Within r2SCAN, Pt5Cu (space group I4/mmm) is found to have a ΔEf of -0.09 eV/atom.
Within r2SCAN, monoclinic HfMgY2S6 (space group P21/c) is found to have a ΔEf of -2.07 eV/atom.
Within r2SCAN, the (100) face of cubic potassium bismuthate (space group Fd-3m) (remark: may be polar) is found to have an E_surf of 0.85 J/m^2.
monoclinic Ru2GeSi (space group P21) was studied in r2SCAN, where its shear modulus G equals 101 GPa and its modulus of elasticity equals 259 GPa.
Within HSE06, monoclinic titanium pyroarsenate (space group C2/c) is found to have a calculated bandgap energy of 4.58 eV.
The (010) face of orthorhombic CoTeSe (space group Pca21) (sites: 1) was studied in RPA, on RPBE's structures, where its RPA adsorption energy of COOH equals -0.04 eV, its RPA adsorption energy of HCOO equals -0.16 eV and its ΔΔE_ads(COOH − HCOO) at the RPA level equals 0.12 eV.
Within r2SCAN, the (110) face of monoclinic BiAs3O9 (space group Cc) is found to have an E_surf of 0.65 J/m^2.
Within the study of a defect in DD-RSH-CAM (with r2SCAN+rVV10's lattice and size correction), palladium at the silver position in orthorhombic CdAg2GeS4 (space group Pmn21) is found to have a donor ionisation energy EC − ED calculated with DD-RSH-CAM of 1.89 eV, a DD-RSH-CAM acceptor transition level of the defect relative to the valence band maximum of 2.03 eV and a distance of the deepest charge transition level from the closer band edge, calculated with DD-RSH-CAM of 0.53 eV.